DFT results

crystal  symmetry  case  theory  remark  density of states N(E) averaged over approximately E$_F$ ± 0.2 eV [states/eV per atom]
Nb3V2W3  Immm  -  optB86b-vdW  -  0.876
LaIrAs  No. 109  -4.5% strain applied along the [100] axis  PBEsol  doubtful: the average over energy may be far from the value at the Fermi level itself, and can even change the other way  0.541